First-principles data

ωB97M-V/SMD//B3LYP-D4 with no outer waters gives [Ga(C₂H₇NO)(OH)(H₂O)₃]2+ in water (octahedral, singlet, ligand bound by 1 alcohol OH and 1 amine N, protonated at coordinated alcohol O; ligand, in any protonation state: ethanolamine) a highest occupied molecular orbital (HOMO) energy of -11.070 eV, a LUMO level (possibly a diffuse orbital) of 0.290 eV, a solvation energy from a continuum solvent model of -925.5 kJ mol⁻¹ and a dipole moment relative to the centre of mass of 7.71 D.
binary-encounter-Bethe (BEB) theory on Hartree-Fock orbitals with an ωB97M-V threshold gives gaseous Ru(chd) (name: (1,3-cyclohexadiene)ruthenium) (remark: not checked against measurements; Hartree-Fock's electronic state may differ from DFT's) a total electron-impact ionization cross section Q_ion(8 eV) of 0.543 Å², a total electron-impact ionization cross section Q_ion(10 eV) of 1.65 Å², a total electron-impact ionization cross section Q_ion(12 eV) of 3.20 Å², a total electron-impact ionization cross section Q_ion(15 eV) of 5.93 Å², a total electron-impact ionization cross section Q_ion(20 eV) of 10.5 Å² and a total electron-impact ionization cross section Q_ion(30 eV) of 16.8 Å².
ωB97X-D3(BJ) gives an intermediate of the gas-phase ligand exchange MoO2Br2 + AlH(CH3)2 → MoH(O)2Br + Al(CH3)2Br (singlet, with both the old and the new bonds) a separation of the aluminum and bromine atoms between which the reaction forms a bond of 2.41 Å and an Al-Br Mayer bond order (bond formed by the reaction) of 0.60.
DFT-PBEsol gives a lone Ir adatom on F/Si(111) with every first-layer Si atom bearing one F (remark: the same calculation in r2SCAN+rVV10 missed its lab check on barriers; it lies within the top layers, so is no ordinary adatom; an idealized termination) an adatom migration barrier for hopping in the most favorable direction of 2.228 eV.
r²SCAN molecular dynamics predicts that one impact of a neutral 35 eV Ar atom on rearranged form of amorphous SiO2 with F (incident along the normal, on a line that passes 0.56 Å from F 1.4 Å below the top and 0.92 Å from Si 2.3 Å below the top, slab at 0 K, depths below the host's highest atom, negative above it) (remark: one trajectory, not a mean; a learned potential made the glass) has a distance from the projectile to the nearest atom at 37.8 fs of 1.95 Å, a distance from the projectile to the nearest atom at 53.8 fs of 2.33 Å, a distance from the projectile to the nearest atom at 122.9 fs of 2.67 Å, a distance from the projectile to the nearest atom at 211.4 fs of 2.95 Å, a distance from the projectile to the nearest atom at 327.9 fs of 2.79 Å and a distance from the projectile to the nearest atom at 453.9 fs of 3.44 Å.
HSE06-D3(BJ)//r²SCAN+rVV10 gives the reaction Ge-H* + WF6 → Ge-WF5* + HF (ligand exchange on a hydrogen-ended surface) on Ge(100)-(2×1), with one H on each dimer atom (1.28 nm² cell) (remark: not checked against measurements) a transition-state energy relative to the adsorbed state of 1.64 eV, a transition state energy with respect to the isolated reactants of 1.23 eV, a reverse barrier from the adsorbed products of 0.89 eV and an energetic span δE, max(E_j − E_i) with state j after state i, desorption included of 1.64 eV.
PBEsol on HSE06 geometries predicts that Cu_Ga in monoclinic Ga₂O₃ (charge +1, spin 3/2, on the Ga site with 6 O at a mean 2.00 Å, about Cs symmetry, nucleus: Ga with 4 O at 1.82 to 1.89 Å, 3.4 Å from the atom with the most spin, mean of 2 alike) (remark: not a gapped ground state in this method; the isotropic part lacks core polarization) has an isotropic hyperfine parameter a(⁶⁹Ga) of -12.2 MHz and an anisotropic part (A∥ − a_iso)/2 of the ⁶⁹Ga hyperfine interaction of 0.77 MHz.
transition-state theory on rev-vdW-DF2//r²SCAN+rVV10 gives the reaction O-H* + Hf(NMe2)4 → O-Hf(NMe2)3* + HNMe2 (Hf(NMe2)4 = tetrakis(dimethylamido)hafnium) at a full inhibitor layer of butanethiol (bound by BuSH + OH* → C4H9S* + H2O; 5.2 per nm²), less one molecule per cell, on amorphous InGaZnO₄ film surface with an areal OH density of 6.9/nm² (cell footprint 1.16 nm², gas pressure set to 10 Pa) (remark: not checked against measurements; a surface atom is drawn up, over an unknown barrier; an unconfirmed saddle; one patch of a glass that a learned potential made; the slab has a lower form; with estimated vibrations) an activation energy of the reaction from the adsorbed state, from the local Arrhenius slope at 250 °C of 1.43 eV, a base-10 logarithm of the unimolecular rate constant from the adsorbed state in s⁻¹ at 250 °C of -3.9, a base-10 logarithm of the reverse rate coefficient in s⁻¹ at 250 °C of 8.5 and a log10 of the reaction probability per surface collision at 250 °C of -19.3.
HSE06 on r²SCAN geometries gives an O atom (bonded to 3 In and 1 Ga; 2.77 Å from the defect) at an O vacancy holding one H (charge -1; as H on metal; the missing O was bonded to 2 In and 1 Zn; nearest metals In at 1.6 Å, In at 2.1 Å, In at 2.2 Å, Zn at 2.6 Å and Zn at 3.1 Å) in a-InGaZnO (In:Ga:Zn = 3:1:1) (remark: such values missed their lab check; a learned potential made the glass; it may ionize in a larger cell; metals trap two of the electrons, and in HSE06 such forms are almost never as stable as charge +1) a ¹⁷O C_Q of -2.11 MHz.
r²SCAN+rVV10 predicts that a surface Mo atom (bonded to 2 O and 10 Mo, and to N of the adsorbate; 1.0 Å below the adsorbate-free surface's top heavy atom) beside intact adsorbed SiMe2(NMe2)2 on Mo(110), with half a layer of O in threefold hollows (2×1) (coverage 0.89 per nm²) has a Mo-O bond length (min) of 2.08 Å, a max. Mo-O bond distance of 2.10 Å, a shortest Mo–Mo bond of 2.55 Å, a largest bonded Mo–Mo distance of 3.27 Å and a Mo(surface)-N(adsorbate) bond distance of 2.40 Å.
r²SCAN+rVV10 predicts that a shorted capacitor of wurtzite Ga0.67Sc0.33N (0001) between Ti-ended TiN(111) electrodes (8 cation planes thick, ordered alloy with zigzag chains of the rarer cation, rock-salt TiN strained to fit the film, single domain) (remark: not checked against measurements) has a mean out-of-plane polar cation–anion displacement δ_z in the bulk crystal of 0.58 Å.
transition-state theory on rev-vdW-DF2//r²SCAN+rVV10 (no better than guessing on published processes) predicts that the initial uptake of WOCl4 with no inhibitor on bare tungsten(110) versus amorphous Al₂O₃, OH coverage 7.2 nm⁻² (precursor pressure of 10 Pa) (remark: this method missed its lab check on sticking probabilities; first steps on ideal surfaces, not a film's selectivity; one patch of a glass that a learned potential made; the slab has a lower form; this approach missed its lab check on selectivity; uptake on Al2O3 may be too high; uptake on W(110) may be too high) has a log10 of the uptake rate ratio of W(110) to Al₂O₃ at 250 °C of 0.0, a log10 of the uptake rate ratio of W(110) to Al₂O₃ at 400 °C of 0.0 and a log10 of the uptake rate ratio of W(110) to Al₂O₃ at 550 °C of 0.0.
PBEsol + Kubo-Greenwood predicts that aluminum atoms randomly occupying tungsten lattice sites in tetragonal tungsten nitride (W₂N) in I4₁/amd (5% of W sites, equivalent to 3.1 per 100 total lattice sites, no thermal vibrations, isotropic average) (remark: not checked against measurements) has a residual resistivity ρ_0 of 57.2 μΩ-cm and a residual resistivity per unit defect concentration of 18 μΩ cm per % of sites.
rev-vdW-DF2 predicts that the reaction Ru(cyclo[C(CH2CH2)CHCHCHCH])(EtCp)* → Ru(EtCp)* + cyclo[C(CH2CH2)CHCHCHCH]* on Ru(10-11) has a length of the breaking Ru-C bond in the transition state of 2.52 Å, a ν‡ (magnitude of the imaginary frequency, fixed slab) of 206 cm-1, a net Bader charge on the adsorbate in the activated complex of -0.45 e and a zero-point energy correction to the forward activation energy of 0.01 eV.
LAK on r²SCAN geometries gives an O atom (bonded to 2 In and 1 Zn; 2.87 Å from the defect) at an O vacancy holding two H (charge 0; as two H on metals; the missing O was bonded to 3 In and 1 Zn; nearest metals In at 2.0 Å, In at 2.2 Å, In at 2.3 Å, Zn at 3.1 Å and Ga at 3.6 Å) in a-InGaZnO (In:Ga:Zn = 2:1:1) (remark: such values missed their lab check; a learned potential made the glass) a ¹⁷O C_Q of 2.63 MHz.
harmonic transition-state theory on rev-vdW-DF2 gives the reaction SiHF2* → SiHF* + F* on Co/Si-terminated CoSi(100) (remark: this method missed its lab check on barriers) a base-10 logarithm of the forward reaction rate constant in s⁻¹ at 200 °C of 5.6, a base-10 logarithm of the forward reaction rate constant in s⁻¹ at 300 °C of 6.9, a base-10 logarithm of the forward reaction rate constant in s⁻¹ at 400 °C of 7.7 and a log10 of the reverse rate coefficient in s⁻¹ per surface site at 300 °C, for unit coverages of the reacting species of 11.5.
scalar-relativistic r²SCAN gives the Sc + Cs system (two neutral atoms in free space) (lowest electronic state found, unrestricted calculation) a ⟨S²⟩ at 1.2 Å of 6.06, a ⟨S²⟩ at 1.3 Å of 6.01, a ⟨S²⟩ at 1.4 Å of 6.01, a ⟨S²⟩ at 1.5 Å of 2.21, a ⟨S²⟩ at 1.6 Å of 2.07 and a ⟨S²⟩ at 1.8 Å of 2.04.
r²SCAN-D4//ωB97X-D3(BJ) gives gaseous Mo(EtCp)2H⁺ (triplet, cation of: bis(ethylcyclopentadienyl)hydridomolybdenum) (remark: a ground state's spin is unsure) an electronic energy of the singlet state with respect to the triplet state of 0.06 eV.
B2GP-PLYP-D3(BJ)//ωB97X-D3(BJ) predicts that gaseous LiCl (name: lithium chloride) (remark: not checked against measurements) has a first vertical ionization energy of 9.91 eV, an IP_ad of 9.62 eV, a vertical EA of 0.54 eV and a vertical photodetachment energy of the anion of 0.62 eV.
DFT (LDA) predicts that 3R-stacked bilayer WSe₂ (AbA BcB) (1 GPa pressure applied perpendicular to the layers, first letter is the lowest site, anion sites in capitals) (remark: not checked against measurements) has a vertical separation between the closest atomic planes of neighboring layers of 2.964 Å, a ΔV (top vacuum − bottom vacuum) of -82.4 mV, an interlayer shear mode of rigid layers of 19.4 cm-1, an interlayer breathing mode frequency in the rigid-layer approximation of 31.1 cm-1, an energy difference between the two topmost valence bands at K of 99 meV and an average electrostatic potential at the top-layer atoms relative to the bottom-layer atoms of -79.0 mV.
DD-r²SCAN predicts that Auᵢ in alpha-Al₂O₃ in R3̄c (total spin moment of 1 μB in the +2 charge state and 0 μB in the +1 charge state) (remark: the same atoms are lower as another defect; it has rearranged away from the named sites; from an extrapolated curve; such barriers missed their lab check, and real ones can be far lower) has a classical barrier to hole trapping by the defect in charge state +1, from configuration-coordinate curves of 1.82 eV.
HSE06-D3(BJ)//r²SCAN+rVV10 predicts that the reaction N-AlMe2* + NH2 → N-AlMe(CH2)* + NH3 (hydrogen abstraction by a radical; following N-H* + AlMe3 → N-AlMe2* + CH4; the grafted Al is bonded to one N and one NH2 of the surface) on NH₂/H-terminated AlN(101̄0) (one NH₂ per surface Al, one H per surface N) (periodic cell with a 0.93 nm² cross section) (remark: not checked against measurements; no other adsorption site was searched) has an adsorption energy prior to reaction (negative values indicate binding) of -0.17 eV.
DFT-r2SCAN predicts that a Ga atom (bonded to 5 O; 3.94 Å from the defect) at interstitial H (charge -1; as a hydroxyl; nearest metals Zn at 2.4 Å, Zn at 2.4 Å, Zn at 2.6 Å, Zn at 2.7 Å and In at 2.7 Å) in a-InGaZnO (In:Ga:Zn = 1:3:6) (remark: such values missed their lab check; a learned potential made the glass; it may ionize in a larger cell; metals trap two of the electrons, and in HSE06 such forms are almost never as stable as charge +1; the sign means little, as η is near 1) has a nuclear quadrupole coupling constant C_Q of ⁷¹Ga of -13.0 MHz and an asymmetry parameter of the nuclear quadrupole interaction of 0.92.
DFT-r2SCAN gives Ru migration by the interstitial mechanism in WC in P-6m2 a QTAIM (Bader) net atomic charge of Ru at the saddle point of -0.36 e, a Ru magnetic moment at the saddle point of 0.0 μB, a saddle-point relaxation volume of 18.2 Å3, a shortest Ru–C separation in the transition-state geometry of 2.02 Å and a shortest Ru–W separation in the transition-state geometry of 2.27 Å.
rev-vdW-DF2 predicts that the bond scission of adsorbed CH₃NCH that gives CH₃NC* and H* on copper (111) has a length of the breaking C-H bond in the transition state of 1.35 Å, a ν‡ (magnitude of the imaginary frequency, fixed slab) of 343 cm-1, a net Bader charge on the adsorbate in the activated complex of -0.38 e and a zero-point energy correction to the forward activation energy of -0.18 eV.
DFT (LDA) predicts that rutile-phase TiO₂ doped substitutionally with 1 Gd in place of Ti and interstitially with 1 H per 8 formula units (stress-free P1 cell, most stable atomic arrangement found, axes from the ideal rutile unit cell (a ≤ b)) (remark: not checked against measurements; the cell is polar, so this may be a frozen ferroelectric's response; undoped rutile TiO2 comes out much too soft; includes local shifts around the defects) has an ionic polarisation using formal charges of 17.2 μC cm⁻².
r²SCAN ΔSCF predicts that an In atom (with a share of the trapped electrons; neighbours O at 2.12, 2.15, 2.27 and 2.39 Å; nearest metal In at 2.96 Å; 1.67 Å from the defect) at an O vacancy (charge 0; the missing O was bonded to 2 In and 1 Ga; nearest metals In at 1.7 Å, In at 1.9 Å, Ga at 2.3 Å, In at 3.3 Å and In at 3.7 Å) in a-InGaZnO (In:Ga:Zn = 3:1:2) (remark: not checked against measurements; a learned potential made the glass; it may ionize in a larger cell) has an In 3d core-level shift (CLS) from the mean In binding energy in the pristine film of -0.63 eV.
HSE06 on r²SCAN+rVV10 geometries predicts that t-phase Hf₀.₅Zr₀.₅O₂ (P42/nmc) with 12.5% In (cation-site basis) and 3.12% compensating O vacancies (O-site basis) (zero pressure, one Hf₁₄Zr₁₄In₄O₆₂ SQS) (remark: the same calculation in r2SCAN+rVV10 missed its lab check) has an energy relative to the polar orthorhombic Pca2_1 phase of 12.2 meV per formula unit.
B2GP-PLYP-D3(BJ)//ωB97X-D3(BJ) predicts that the gas-phase dissociative electron attachment e⁻ + ZnCl(OPh) → Zn(OPh) + Cl⁻ (remark: not checked against measurements) has a 0 K thermochemical threshold energy of 0.86 eV.
DFT-r2SCAN predicts that near-interfacial V_O in model 2 of an amorphous SiO₂/InGaZnO₄ bilayer, both layers amorphous (1.8 Å into the amorphous SiO2 from interface 1, total charge 0, reaction: Si-Si + HF → Si-F + H-Si) (remark: one path at one site in one model; may include a change elsewhere in the stack; the reactants have a lower arrangement; not checked against measurements) has an energy change from the isolated neutral site and gaseous HF to the initial state of -0.31 eV.
r²SCAN+rVV10 gives the etch step *OH + *OH → *O + H2O(g) (H2O forming from OH and a neighbouring OH; once the site has reacted with 2 HBr) on HfO₂(001) (monoclinic phase, bare surface) (lateral cell area of 1.06 nm²) (remark: the surface is metastable, as it has a lower form) a Bader charge of the reacting H atom at the transition state of 0.64 e.
r²SCAN molecular dynamics gives one impact of a neutral 15 eV He atom on bare W(100) (incident along the normal, on a line that passes 1.46 Å from W at the top and 1.59 Å from W at the top, slab at 0 K, depths below the host's highest atom, negative above it) (remark: one trajectory, not a mean) a projectile KE after 0.5 fs of 14.94 eV, a projectile KE after 2.9 fs of 14.78 eV, a projectile KE after 5.4 fs of 14.38 eV, a projectile KE after 7.9 fs of 13.37 eV, a projectile KE after 10.5 fs of 10.73 eV and a projectile KE after 13.6 fs of 7.94 eV.